DFT results

formula	symmetry	case	method	remark	result	observed
rhombohedral Ba6Sr8Ca (0001) surface	R-3	8.5 Å film	DFT-PBEsol	-	surface energy σ 0.40 J/m2	-
hexagonal Mg15Co	P-6m2	lithium atom occupying a magnesium lattice site (site 5 of 5), 1 in 45	r2SCAN+rVV10	doubtful: it includes the strain energy of another functional's geometry	substitution energy -0.50 eV	-
Zr2TaGe2	P4/mbm	-	SevenNet-0 (machine-learned potential)	-	enthalpy of formation -0.68 eV per atom	-
rhombohedral Ca4Ga2Al (10-11) surface	R-3m	4.4 Å film	DFT-r2SCAN	-	theoretical electronic band gap 0.00 eV	-
Hf2Se3	P21/m	-	DFT-HSE06	doubtful: the step to a band edge, which was taken from another method's bands, may not hold here	theoretical energy of the lowest unoccupied state relative to the highest occupied state 0.045 eV	-
trigonal Li2HfBr6	P-31m	neutral fluorine interstitial defect, 27-atom cell	rev-vdW-DF2	-	net spin magnetic moment per cell 1 Bohr magnetons; maximum atom-resolved spin moment 0.390 Bohr magnetons	-
Ra2CaSeO6	Fm-3m	neutral Ra vacancy, 40-atom cell	DFT-PBEsol	-	theoretical largest energy gap near the Fermi level 2.055 eV; theoretical energy of the lowest unoccupied state relative to the highest occupied state 0.000 eV	-
Ag2Sn	I4/mmm	(100) surface, 5.5 Å film	HISS+SOC	-	DOS near E_F (about ±0.2 eV) 0.230 states/eV per atom	-
tetragonal CaCu9Cd2 (100) surface	P4/mbm	12.4 Å film	HISS	doubtful: it includes the strain energy of another functional's geometry	surface energy σ 1.25 J/m2	-
monoclinic NbVSb4 (010) surface	Cm	3.6 Å film	DFT-r2SCAN	-	mean NN distance 2.666 angstrom; slab thickness between the outermost nuclei 3.184 angstrom; minimum nearest-neighbour distance 2.620 angstrom	-
cubic Cu7Zn	Fm-3m	neutral vacant copper site (next to 10 Cu and 2 Zn), 32-atom cell	HSE12s	-	DOS near E_F (about ±0.4 eV) 0.225 states/eV per atom	-
trigonal Cu4Zn3Al2 (10-10) surface	P-3m1	14.3 Å film	DFT (LDA)	doubtful: the cells may differ in a second way, such as a distortion that only some of them made, so their differences needn't come from the stated change	DOS near E_F (about ±0.2 eV) 0.298 states/eV per atom	-
Mg2NiTe3	P6322	-	DFT-PBEsol	not the ground state; doubtful	DOS near E_F (about ±0.4 eV) 0.493 states/eV per atom; highest zone-center phonon frequency of the computed cell 281.2 1/cm	-
MAX-phase Ta2GaC	-	molybdenum atom occupying a tantalum lattice site, 1 in 16	r2SCAN+rVV10	-	DOS near E_F (about ±0.4 eV) 0.341 states/eV per atom	-
orthorhombic In7NP3As3	Imm2	titanium atom occupying an indium lattice site (site 7 of 7), 1 in 14	DFT-r2SCAN	-	substitution energy -0.19 eV	-
HgGeS	-	slab cut parallel to the (11-20) plane, about 9 Å thick, with Si for the outermost Ge	DFT-HSE06	-	theoretical electronic band gap 0.87 eV	-
Sc4AgCu	P4/mmm	Pt substituting for Cu, 1 in 4	DFT-HSE06	-	DOS near E_F (about ±0.4 eV) 0.714 states/eV per atom; spin polarization near E_F 4.93 %; net spin magnetic moment per cell 9.819 Bohr magnetons; maximum atom-resolved spin moment 0.456 Bohr magnetons	-
Cu4Al3	R3m	(11-20) surface, 6.8 Å film	PBEsol+D3(BJ)	-	theoretical electronic band gap 0.00 eV	bulk Cu4Al3 (monoclinic): band gap 0 eV (metallic, no gap)
cubic Ba2WAlO6	Fm-3m	zinc atom occupying an aluminum lattice site, 1 in 4	DFT-PBEsol	-	substitution energy 2.42 eV	-
tetragonal IrPtNi3Al5	P4mm	-	DFT-PBEsol	-	wavenumber of the lowest-lying optical phonon at the Brillouin zone centre (negative if imaginary) 63.41 1/cm	-
orthorhombic V2HfMoO8 (100) surface	Cmm2	9.8 Å film	DFT-r2SCAN	-	total magnetic moment per atom 0.17 μB per atom	-
monoclinic MnFePt2Ni8	C2/m	-	r2SCAN+SOC	-	DOS near E_F (about ±0.4 eV) 0.793 states/eV per atom; maximum atom-resolved spin moment 3.781 Bohr magnetons; magnitude of the largest atomic orbital magnetic moment 0.071 Bohr magnetons	-
rhombohedral Mg2Cd3S3Te2 (11-20) surface	R3m	8.5 Å film	sX-LDA	doubtful: it includes the strain energy of another functional's geometry	surface energy σ 0.39 J/m2	-
lithium hafnium chloride (Li2HfCl6)	-	selenium atom occupying a chlorine lattice site in a sheet, 1 in 24	DFT-PBEsol	-	substitution energy 3.17 eV	-